Calculated properties

The (100) face of FeCo<sub>5</sub>Ni<sub>2</sub> (I4/mmm, #139) (8.7 Å film) was studied in PBEsol, where its surface energy σ equals 2.87 J m-2. Within HISS, a Pt-on-Au substitution (Pt<sub>Au</sub>) (site 1 of 3) in Ba<sub>3</sub>Au<sub>4</sub> (R-3, #148) (1 in 16) is found to have a N(E) within ~0.4 eV of E<sub>F</sub> of 0.444 states/eV per atom. Within HSE12, P substituting for N (site 1 of 6) in Hf3Zr2TaN6 (P3m1) (4.17% P) is found to have a N(E) within ~0.4 eV of E<sub>F</sub> of 0.207 states/eV per atom. Within HSE06, an atomically thin sheet of ZrNCl is found to have a calculated maximum gap around the Fermi energy of 2.921 eV and a calculated E<sub>LUMO</sub> − E<sub>HOMO</sub> of 2.921 eV. Within r²SCAN, the (0001) face of TiCo<sub>3</sub> (P6<sub>3</sub>/mmc, #194) (10.3 Å film) (remark: doubtful) is found to have a calculated electronic band gap of 0.00 eV. The (11-20) face of CdSnAsSb (R3m, #160) (6.7 Å film) was studied in PET-OMat-S (machine-learned potential), where its surface energy σ equals 0.39 J m-2. Within PBEsol, Nb<sub>6</sub>Mo<sub>5</sub>Rh (Immm, #71) is found to have a bulk elastic modulus of 234 GPa. A P-on-S substitution (P<sub>S</sub>) (site 2 of 2) in KHS (Pmc2<sub>1</sub>, #26) (1 in 8) was studied in PBEsol, where its total spin magnetic moment of the cell equals 1 μB. An atomically thin sheet of Li<sub>2</sub>PtBr<sub>6</sub> (P-31m, #162) (2 layers) was studied in r²SCAN+D3(BJ), where its energy of cleavage equals 0.20 J m-2. Within r²SCAN, the (110) face of Zr<sub>2</sub>CoGe (P2<sub>1</sub>/m, #11) (9.0 Å film) is found to have a mean nearest-neighbour (NN) spacing of 2.504 Å, a slab thickness between the outermost nuclei of 8.598 Å and a min. internuclear distance of 2.351 Å. Within HISS, an atomically thin sheet of HfTaSe<sub>2</sub>Te<sub>2</sub> (C2/m, #12) (1 layer) (remark: doubtful) is found to have a work function of 4.85 eV. The neutral point defect H_i in ordered Rb0.5K1.5NaAs (P3m1) (32-atom supercell) was studied in HSE06, where its calculated maximum gap around the Fermi energy equals 0.812 eV, its calculated E<sub>LUMO</sub> − E<sub>HOMO</sub> equals 0.000 eV and its largest atomic spin magnetic moment equals 0.139 μB.